According to HSE06 on r²SCAN geometries, an O atom (bonded to 2 In and 2 Zn; 2.95 Å from the defect) at interstitial H (charge +1; as a hydroxyl; nearest metals Ga at 2.4 Å, Zn at 2.5 Å, Zn at 2.7 Å, Zn at 2.8 Å and Ga at 3.0 Å) in amorphous-phase InGaZnO₄ (remark: such values missed their lab check; a learned potential made the glass) has a nuclear quadrupole coupling constant C_Q of ¹⁷O of 3.43 MHz.
According to DFT-r2SCAN, an O atom (bonded to 2 In and 1 Ga; 3.91 Å from the defect) at interstitial H (charge -1; as a hydroxyl; nearest metals In at 2.6 Å, In at 2.7 Å, In at 2.9 Å, In at 2.9 Å and Ga at 3.2 Å) in amorphous In-Ga-Zn-O (In:Ga:Zn = 3:2:1) (remark: such values missed their lab check; a learned potential made the glass; it may ionize in a larger cell; metals trap two of the electrons, and in HSE06 such forms are almost never as stable as charge +1) has a nuclear quadrupole coupling constant C_Q of ¹⁷O of 4.97 MHz and an electric-field-gradient (EFG) asymmetry η of 0.73.